[HSE06] SiC (Pbca, #61): theoretical E_g^dir = 3.28 eV, ρ = 3.20 g cm⁻³, formation energy ΔE_cp relative to the most competing phases = 41 meV atom⁻¹ [lab value: SiC (cubic, F-43m): smallest direct gap = 6.0 eV (300 K); SiC (moissanite (hexagonal), P63mc): density = 3.2 g/cm³]
[HSE06] two-layer pseudowollastonite (CaSiO3): theoretical E_g^dir = 6.59 eV
[HSE06] Cs2CdSiSe4 (Pca21, #29): theoretical E_g^dir = 2.98 eV
[HSE06] KLi11B2P2(PO4)4 (Imm2): theoretical E_g^dir = 1.18 eV
[HSE06] Te3S (P3121, #152): theoretical E_g^dir = 1.23 eV
[PBE0] O2F2 (C2, #5): theoretical E_g^dir = 7.34 eV, ρ = 1.44 g cm⁻³, formation energy ΔE_cp relative to the most competing phases = 81 meV atom⁻¹ [lab value: O2F2 (solid): density = 1.912 g/cm³ (108 K, solid)]
[HSE06] Cs2InGaTe4 (C2/c): theoretical E_g^dir = 2.25 eV
[HSE06] YAgTe2 (P3m1, #156): theoretical E_g^dir = 2.49 eV, ρ = 5.87 g cm⁻³, formation energy ΔE_cp relative to the most competing phases = 11 meV atom⁻¹ [lab value: density = 6.6 g/cm³ (trigonal, CuScS2 type, X-ray)]
[r2SCAN] K4CaP14 (P1): theoretical E_g^dir = 2.50 eV
[r2SCAN] MgAlRhO4 (Imma): theoretical E_g^dir = 1.90 eV
[HSE06] MoAs2Te2 (R-3m, #166): theoretical E_g^dir = 1.41 eV
[HSE06] Ba2ZnAs2 (Ibam, #72): theoretical E_g^dir = 1.36 eV
[HSE06] Li3Ti4PdPt3In3Sn (R3m, #160): theoretical E_g^dir = 1.25 eV
[r2SCAN+rVV10] Cd3Zn2TeSe4 (Imm2): theoretical E_g^dir = 0.83 eV
[HSE06] Ag2MgSiSe4 (I-4, #82): theoretical E_g^dir = 2.27 eV
[r2SCAN] SbBrF2 (Pca21, #29): theoretical E_g^dir = 4.23 eV, theoretical band gap with SOC = 3.94 eV